Simulation summary

formula  symmetry  case  method  result
Sc2PtZn  -  (110) film, about 9 Å thick, with Lu for the outermost Sc  DFT-PBEsol  DOS near EF (about ±0.2 eV) 0.646 states/eV per atom
CeZnSbO  P4/nmm  (100) surface, 4.1 Å film  DFT-PBEsol  computed energy band gap 0.00 eV
ordered GaSe0.75S0.25  P3m1  As-on-S substitution, 1 out of 4  PBE+D3(BJ)  substitution energy E_sub 1.59 eV
GaLu2Mg(110) slab  Fm-3m  5.0 Å slab  DFT-PBEsol  work function 3.81 eV